zinc-blende GaP (F-43m), Ge on P's site, charge -1, no free-carrier scattering, 1e20 defects/cm³, 300 K, relaxation-time approximation / PBEsol (partly with r²SCAN force constants) + T-matrix and Boltzmann transport (remark: the same calculation in r2SCAN missed its lab check on dopants that give free carriers; the defect's scattering is probably a little low) / upper cutoff frequency for 50% of the cumulative phonon thermal conductivity: 1.6 THz / phonon MFP at 50% thermal conductivity accumulation: 570 nm
O at the asymmetric 35.4° grain boundary (1 -4 1)/(-11 -4 5) (Σ27) in fcc Cu, lowest arrangement found, 9.83 solute atoms per nm² / PBEsol + Landauer transport (remark: the same calculation in r2SCAN missed its lab check on pure metals' clean boundaries; the solute changed the boundary's structure; a lower structure may exist) / solute contribution to the specific grain boundary resistance: 1.65 fΩ m² / Sharvin-corrected specific resistance: 1.82 fΩ m² / average probability of electron reflection: 67.3 % / conductance per area from the Landauer formula: 0.3702 ×10¹⁵ S/m²
amorphous InGaZnO4 (cooled at 3 K/ps), O atom (bonded to 2 In and 1 Zn; 3.92 Å from the defect) at an O vacancy holding one H (charge -1; as H on metal; the missing O was bonded to 2 In and 1 Zn; nearest metals Zn at 1.4 Å, Ga at 1.5 Å, In at 2.4 Å, Zn at 2.9 Å and Zn at 3.5 Å) / LAK on r²SCAN geometries (remark: such values missed their lab check; a learned potential made the glass; metals trap two of the electrons, and in HSE06 such forms are almost never as stable as charge +1) / C_Q(¹⁷O): 4.20 MHz
CdAu3 (Pm-3m), r2SCAN-relaxed structure / r²SCAN+SOC / areal ballistic conductance for transport normal to the (001) plane: 0.809 ×10¹⁵ S/m² / areal ballistic conductance for transport normal to the (110) plane: 0.851 ×10¹⁵ S/m² / areal ballistic conductance for transport normal to the (111) plane: 0.827 ×10¹⁵ S/m²
amorphous In-Ga-Zn-O (In:Ga:Zn = 1:3:6), Zn atom (bonded to 4 O; 3.94 Å from the defect) at an O vacancy holding one H (charge +1; as H on metal; the missing O was bonded to 1 In, 2 Ga and 1 Zn; nearest metals Ga at 1.8 Å, Zn at 1.9 Å, In at 2.6 Å, Ga at 2.9 Å and Ga at 3.3 Å) / r2SCAN (remark: not checked against measurements; a learned potential made the glass; includes a lasting rearrangement of the glass; without the cell's charged background, about 0.2 eV higher per unit of positive charge; with the core hole its sign may differ) / initial-state contribution to the Zn 1s binding energy shift from the average over Zn atoms in the defect-free film: 0.20 eV / Zn 1s binding energy shift without final-state effects, relative to the same atom in the absence of the defect: -0.03 eV
F_O in amorphous In-Ga-Zn-O (In:Ga:Zn = 1:4:1), q = +1, fluoride, d(F–Ga) = 1.88 Å, d(F–Zn) = 2.02 Å / r2SCAN (remark: a learned potential made the glass) / highest harmonic wavenumber of the defect with the host atoms frozen: 436 cm-1 / q_Bader of that F: -0.78 e
polar orthorhombic (Pca21) Hf0.5Zr0.5O2 with Sc on 12.5% of the cation sites and Ta on 12.5% of the cation sites, stress-free, one quasi-random Hf12Zr12Sc4Ta4O64 cell / r²SCAN+rVV10 / effective coordination number (ECN) of Sc: 6.6 / mean bond length around Sc: 2.153 Å / effective coordination number (ECN) of Hf: 6.7 / mean bond length around Hf: 2.129 Å / effective coordination number (ECN) of Zr: 6.7 / mean bond length around Zr: 2.140 Å
aqueous oxidation of the Si-H bond of SiH-H on an edge of a ten-atom cage cut from silicon and capped with H, as on a (100) face (a cluster model of silicon) by H2O2, microsolvated by 3 additional H2O, c(etchant) = 1 mol/L, oxidation in multiple steps / LC-ωPBE-D3(BJ)/SMD//B3LYP-D4 (remark: this method missed its lab check; the change with temperature is unreliable) / log10 of the per-bond transition state theory rate in s⁻¹ at 80 °C in 1 M etchant: -12.1
amorphous In-Ga-Zn-O (In:Ga:Zn = 2:1:3), O atom (bonded to 1 In, 1 Ga and 2 Zn; 3.18 Å from the defect) at an O vacancy holding one H (charge -1; as H on metal; the missing O was bonded to 2 In and 1 Zn; nearest metals Zn at 1.8 Å, In at 2.1 Å, In at 2.3 Å, In at 3.3 Å and In at 3.4 Å) / r2SCAN (remark: not checked against measurements; a learned potential made the glass; metals trap two of the electrons, and in HSE06 such forms are almost never as stable as charge +1; includes a lasting rearrangement of the glass; without the cell's charged background, about 0.2 eV higher per unit of positive charge; with the core hole its sign may differ) / initial-state contribution to the O 1s binding energy shift from the average over O atoms in the defect-free film: 0.02 eV / O 1s binding energy shift without final-state effects, relative to the same atom in the absence of the defect: 0.09 eV
MoO2Cl2 adsorbed on germanium (100)-(2×1) terminated with one H per dimer atom, associative (non-dissociative) adsorption at 0.78 nm⁻² / r²SCAN+rVV10 (remark: at best metastable, as a reacted form is lower in r2SCAN+rVV10) / distortion energy of the surface on adsorption: 0.02 eV / energy cost of distorting the adsorbate from its free geometry to its adsorbed geometry: 0.03 eV / interaction energy between the deformed adsorbate and the deformed surface: -0.53 eV / E_c^nl contribution to E_ads: -0.33 eV / change in zero-point energy upon adsorption: 0.01 eV / highest harmonic wavenumber of the adsorbate: 1018 cm-1
gas-phase reaction AlMe2(NH2) → AlMe(NH2) + Me / a collision-limit estimate on PBE0-D3(BJ) (remark: not checked against measurements) / log10 of the upper limit to the high-pressure-limit rate constant (s⁻¹) at 200 °C: -18.7 / log10 of the upper limit to the high-pressure-limit rate constant (s⁻¹) at 300 °C: -12.2 / log10 of the upper limit to the high-pressure-limit rate constant (s⁻¹) at 400 °C: -7.6
(001)-oriented polar orthorhombic Hf0.5Zr0.5O2 (space group Pca2_1) between short-circuited titanium-terminated TiN(111) electrodes, cation-ordered alloy, 8 cation planes thick, rocksalt TiN coherently strained to the film, sharp interfaces, no domain walls, P with respect to cubic fluorite, nitrogen excess of 1/2 per outermost cation at the upper interface, P away from that interface / r²SCAN+rVV10 (remark: not checked against measurements; the film became distorted at an interface) / P_⊥ (E = 0, mid-film structure, vs. cubic fluorite): 46.7 μC cm⁻² / electric displacement field at the center of the film: 45.0 μC cm⁻² / out-of-plane strain at the film center relative to bulk with the same in-plane lattice parameters: 0.3 % / avg. out-of-plane polar cation–anion offset (bulk): 0.29 Å